First-principles data

GGA-PBEsol gives the band of the O-H stretch of hydrogen-bonded OH bonded to Si (one mode per cell) at the reacting site after the step Hf-O-H* + SiMe3(NMe2) → Hf-O-SiMe3* + HNMe2 (earlier: HfCl4 binds at O-H and loses Cl as HCl, then H2O replaces the grafted group's Cl with OH, releasing HCl (three times)) on hydroxylated α-cristobalite SiO<sub>2</sub>(101) (single silanols, 4.9 OH/nm²) (simulation cell of 1.6 nm²) (remark: not checked against measurements; another conformer than in r2SCAN+rVV10; a dipole slope is far from the other methods'; the product may have lower forms) an absolute IR intensity A per cell (E-field perpendicular to the surface) of 210 km/mol.